{"compound": "orthorhombic Zn₉Ir₄Zr₁₁", "space_group": "Cmmm", "method": "r2SCAN", "Zr 4d orbital occupancy per atom": 3.3, "occupied Zr 4d band center relative to the Fermi level [eV]": -2.15, "Ir 5d orbital occupancy per atom": 8.0, "occupied Ir 5d band center relative to the Fermi level [eV]": -3.40, "Zn 3d orbital occupancy per atom": 9.9, "occupied Zn 3d band center relative to the Fermi level [eV]": -7.19}
{"compound": "orthorhombic Zn₅PdSr₂", "space_group": "Cmcm", "method": "r2SCAN", "Pd 4d orbital occupancy per atom": 9.7, "occupied Pd 4d band center relative to the Fermi level [eV]": -2.75, "Zn 3d orbital occupancy per atom": 10, "occupied Zn 3d band center relative to the Fermi level [eV]": -7.41}
{"compound": "monoclinic RhZnCa₂O₆", "space_group": "P2₁/c", "method": "r2SCAN", "Zn 3d orbital occupancy per atom": 9.9, "mean energy of the filled zinc 3d states measured from the valence band edge [eV]": -4.62, "Rh 4d orbital occupancy per atom": 6.5, "mean energy of the filled rhodium 4d states measured from the valence band edge [eV]": -4.72, "O 2p orbital occupancy per atom": 5.1, "mean energy of the filled oxygen 2p states measured from the valence band edge [eV]": -2.29}
{"compound": "trigonal GaBaTeO₆", "space_group": "P3̄1c", "method": "r2SCAN", "Ba 5p orbital occupancy per atom": 5.9, "occupied Ba 5p band center relative to the Fermi level [eV]": -9.91, "Ga 4s orbital occupancy per atom": 0.5, "occupied Ga 4s band center relative to the Fermi level [eV]": -5.52, "Ga 4p orbital occupancy per atom": 0.7, "occupied Ga 4p band center relative to the Fermi level [eV]": -3.43}
{"compound": "orthorhombic ScLuS₂Br₂", "space_group": "Pmm2", "method": "r²SCAN+rVV10", "Br 4p orbital occupancy per atom": 5.4, "mean energy of the filled bromine 4p states measured from the valence band edge [eV]": -1.95}
{"compound": "trigonal Nb₃SIBr₆", "space_group": "P3m1", "method": "r²SCAN+rVV10", "Nb 4d orbital occupancy per atom": 4.0, "mean energy of the filled niobium 4d states measured from the valence band edge [eV]": -2.49, "S 3p orbital occupancy per atom": 4.3, "mean energy of the filled sulfur 3p states measured from the valence band edge [eV]": -3.08, "I 5p orbital occupancy per atom": 5.2, "mean energy of the filled iodine 5p states measured from the valence band edge [eV]": -2.71}
{"compound": "KNbBr6", "space_group": "F-43m", "method": "r²SCAN+rVV10", "K 3p orbital occupancy per atom": 6.0, "mean energy of the filled potassium 3p states measured from the valence band edge [eV]": -12.65, "Nb 4d orbital occupancy per atom": 3.6, "Br 4p orbital occupancy per atom": 5.3, "mean energy of the filled bromine 4p states measured from the valence band edge [eV]": -1.73}
{"compound": "monoclinic ordered PdGa₀.₅Al₀.₅", "space_group": "P2₁", "method": "r2SCAN", "Pd 4d orbital occupancy per atom": 9.3, "occupied Pd 4d band center relative to the Fermi level [eV]": -3.67, "Ga 4s orbital occupancy per atom": 1.1, "occupied Ga 4s band center relative to the Fermi level [eV]": -6.96, "Ga 4p orbital occupancy per atom": 2.2, "occupied Ga 4p band center relative to the Fermi level [eV]": -3.87}
{"compound": "monoclinic CaU₂Si₂O₁₀(OH)₂·5H₂O", "space_group": "P2₁", "method": "r2SCAN", "U 6d orbital occupancy per atom": 1.7, "mean energy of the filled uranium 6d states measured from the valence band edge [eV]": -3.26, "U 5f orbital occupancy per atom": 2.5, "mean energy of the filled uranium 5f states measured from the valence band edge [eV]": -1.79, "H 1s orbital occupancy per atom": 0.3, "mean energy of the filled hydrogen 1s states measured from the valence band edge [eV]": -6.77}
{"compound": "tetragonal GaMnNi₂", "space_group": "I4/mmm", "method": "r2SCAN", "Ga 4p orbital occupancy per atom": 2.8, "occupied Ga 4p band center relative to the Fermi level [eV]": -4.08}
{"compound": "Zr4Sb3", "space_group": "I-43d", "method": "r2SCAN", "Zr 4d orbital occupancy per atom": 3.2, "occupied Zr 4d band center relative to the Fermi level [eV]": -2.23, "Sb 5s orbital occupancy per atom": 1.5, "occupied Sb 5s band center relative to the Fermi level [eV]": -10.33, "Sb 5p orbital occupancy per atom": 3.6, "occupied Sb 5p band center relative to the Fermi level [eV]": -3.69}
{"compound": "trigonal YSrKCl₆", "space_group": "P3̄1c", "method": "r²SCAN+rVV10", "K 3p orbital occupancy per atom": 6.0, "mean energy of the filled potassium 3p states measured from the valence band edge [eV]": -10.83, "Y 4d orbital occupancy per atom": 1.6, "Cl 3p orbital occupancy per atom": 5.6, "mean energy of the filled chlorine 3p states measured from the valence band edge [eV]": -0.96}